Q: What does DFT-r2SCAN give for B2 ScZn in Pm-3m, #221?
A: The phonon-limited resistivity at room temperature along the most conductive direction (r2SCAN, with any spin-orbit correction) is 20.49 μΩ cm.